Computed values

compound & symmetry & system & theory & remark & result \\
\hline
the aqueous oxidation of the Si-H bond of SiH-H on an edge of a ten-atom cage cut from silicon and capped with H, as on a (100) face (a cluster model of silicon) by H2O2 & - & 3 further explicit waters, etchant at 1 mol/L, multistep oxidation & ωB97M-V/SMD//B3LYP-D4 & this method missed its lab check & relative Gibbs energy of the pre-reactive complex (25 °C, separated reactants as zero) 29.4 kJ/mol; Gibbs free energy change for forming the intermediate adduct from the separated reactants at 25 °C 103.2 kJ/mol; relative Gibbs energy of TS2 at 25 °C (forming H–O, breaking Si–H and O–O, separated reactants = 0) 137.2 kJ/mol; G(product complex) − G(separated reactants) at 25 °C -388.4 kJ/mol \\
β-Ga2O3 & C2/m & Al on Ga's site, tetrahedral Ga site, neutral, 1e20 defects/cm³, averaged over directions & r²SCAN + T-matrix and Boltzmann transport & this method missed its lab check & κph at T = 200 K 29.6 W/m-K; κph at T = 400 K 12.9 W/m-K; κph at T = 600 K 8.40 W/m-K \\
amorphous In-Ga-Zn oxide (In:Ga:Zn = 3:1:1) & - & In atom (with a share of the trapped electrons; neighbours O at 2.11, 2.24, 2.27 and 2.31 Å; nearest metal In at 2.85 Å; 1.9 Å from the defect) at an O vacancy (charge 0; the missing O was bonded to 4 In; nearest metals In at 1.9 Å, In at 2.0 Å, In at 2.6 Å, In at 2.6 Å and In at 3.6 Å) & LAK ΔSCF on r²SCAN geometries & not checked against measurements; a learned potential made the glass & core-electron binding energy shift ΔCEBE of In 3d from the In mean in the defect-free film -0.09 eV \\
neutral Ga atom interacting with a neutral Ag atom in vacuum & - & lowest electronic state found, relative to the separate atoms & scalar-relativistic Hartree-Fock & not checked against measurements & pair potential V(r) at r = 0.7 Å 668.2 eV; pair potential V(r) at r = 0.8 Å 411.1 eV; pair potential V(r) at r = 0.9 Å 260.4 eV; pair potential V(r) at r = 1 Å 167.3 eV; pair potential V(r) at r = 1.1 Å 106.4 eV; pair potential V(r) at r = 1.2 Å 66.69 eV \\
neutral Cl atom interacting with a neutral Cr atom in vacuum & - & lowest electronic state found, relative to the separate atoms & scalar-relativistic Hartree-Fock & not checked against measurements & pair potential V(r) at r = 1.1 Å 48.95 eV; pair potential V(r) at r = 1.2 Å 33.31 eV; pair potential V(r) at r = 1.3 Å 22.56 eV; pair potential V(r) at r = 1.4 Å 14.48 eV; pair potential V(r) at r = 1.5 Å 8.685 eV; pair potential V(r) at r = 1.6 Å 4.598 eV \\
CoSi2 & Fm-3m & Cl on Si's site & r2SCAN meta-GGA & not checked against measurements & formation energy relative to the most stable Cl site in the extreme Co-rich limit, where a native defect has zero formation energy 0.00 eV; formation energy relative to the most stable Cl site in the extreme Si-rich limit, where a native defect has zero formation energy 1.20 eV; formation energy relative to the most stable Cl site, at the midpoint of the chemical potential range 0.49 eV \\
gas-phase dissociative electron attachment e⁻ + GaBr3(PMe3) → GaBr2(PMe3) + Br⁻ & - & - & B2GP-PLYP-D3(BJ)//ωB97X-D3(BJ) & not checked against measurements & thermodynamic threshold (T = 0 K) 0.67 eV \\
orthorhombic Si1 Ti1 & #62 & migration of the H interstitial, at the highest saddle for diffusion in three dimensions, H next to 1 Si and 2 Ti & r2SCAN meta-GGA & - & partial charge on hydrogen from Bader analysis -0.72 e; V_Bader(H) 4.8 Å^3 \\
amorphous Ta2O5 surface with an OH density of 4.7 nm⁻² & - & reaction O-H* + HfCp(OMe)3 → O-Hf(C5H5)(OMe)2* + MeOH (HfCp(OMe)3 = (cyclopentadienyl)trimethoxohafnium), 1.27 nm² cell & optB88-vdW//r²SCAN+rVV10 & not checked against measurements; one patch of a glass that a learned potential made; the slab has a lower form & E(adsorbed products) − E(separated reactants) -2.12 eV; overall reaction energy, separated reactants to separated products -1.04 eV; E_des of the gaseous product 1.07 eV \\
sellaite (MgF2) & - & P_{i} & DD-RSH-CAM & a lower state may be missing; this method missed its lab check on levels & full width at half maximum of the emission band at 300 K for hole capture at charge +2 1.15 eV \\
gas-phase reaction Ti(NMe2)2 → Ti(NMe2) + NMe2 & - & - & PBE0-D3(BJ) & not checked against measurements & bond dissociation enthalpy (BDE) at 298 K 333.1 kJ/mol; reaction entropy ΔSr (298 K, 1 bar) 174 J/(mol K) \\
MoOCl4(a) → MoOCl3(a) + Cl(a) on the Mo(321) surface with a preadsorbed oxygen density of 10.8 atoms/nm² & - & 1.11 nm² cell & rev-vdW-DF2 & this method missed its lab check on clean surfaces' barriers; the layer rearranges into a higher form than its reference, and a lower one may exist; it may split as it lands; the barrier may be too high, as the path starts above the reactants' lowest state & energy barrier for the surface reaction from the adsorbed initial state 0.87 eV \\
underdense amorphous InGaZnO4 of density 5.24 g/cm³ & - & O atom (bonded to 3 In and 1 Zn; 2.67 Å from the defect) at interstitial H (charge -1; as a hydroxyl; nearest metals Ga at 2.4 Å, Zn at 2.8 Å, In at 2.9 Å, Ga at 3.0 Å and Ga at 3.2 Å) & r2SCAN meta-GGA & such values missed their lab check; a learned potential made the glass; it may ionize in a larger cell; metals trap two of the electrons, and in HSE06 such forms are almost never as stable as charge +1; includes a lasting rearrangement of the glass & electric quadrupole coupling constant C_Q of the O-17 nucleus 2.95 MHz; EFG asymmetry parameter η 0.88 \\
bare aluminum (111) facet & - & etch step HBr(g) → Br (on 1 Al) + H (on 3 Al) (HBr breaking its H-Br bond), 1.10 nm² cell & RPBE//r²SCAN+rVV10 & not checked against measurements & Ea from the adsorbed state 0.23 eV; ETS relative to the separated reactants 0.22 eV; reverse activation barrier, Ea,rev 0.97 eV \\
neutral Pd atom interacting with a neutral Re atom in vacuum & - & lowest electronic state found, relative to the separate atoms & scalar-relativistic CCSD(T) & not checked against measurements; lacks spin-orbit coupling, which matters here & pair potential V(r) at r = 1.1 Å 150.7 eV; pair potential V(r) at r = 1.2 Å 92.82 eV; pair potential V(r) at r = 1.3 Å 57.17 eV; pair potential V(r) at r = 1.4 Å 35.15 eV; pair potential V(r) at r = 1.5 Å 21.62 eV; pair potential V(r) at r = 1.6 Å 13.36 eV \\
beta-Si3N4 & - & Ge_{N}, on the N site with 3 Si neighbours at a mean 1.73 Å, net spin 0 μB at charge +3 and 1 μB at charge +2, in a metastable form at charge +3 & r2SCAN meta-GGA & one charge is never the lowest (negative U); one charge would lose its carrier to a band; this method missed its lab check & (+2/+3) charge transition level above the VBM -0.48 eV; (+2/+3) charge transition level below the CBM 5.47 eV \\